Simulation summary

indium zinc oxide (amorphous, 5 In per 1 Zn), In atom (bonded to 4 O; 3.56 Å from the defect) at an O vacancy holding two H (charge +2; as one H on metal and a hydroxyl; the missing O was bonded to 2 In and 1 Zn; nearest metals Zn at 1.8 Å, In at 2.2 Å, In at 2.5 Å, In at 3.4 Å and In at 3.4 Å) | LAK on r2SCAN geometries (remark: such values missed their lab check, which had only other elements; a learned potential made the glass) | indium-115 quadrupolar coupling C_Q -401 MHz
indium zinc oxide (amorphous, 2 In per 1 Zn), In atom (bonded to 5 O at 2.10 to 2.23 Å), no defects, quench #8 | LAK on r2SCAN geometries (remark: such values missed their lab check, which had only other elements; a learned potential made the glass) | indium-115 quadrupolar coupling C_Q 276 MHz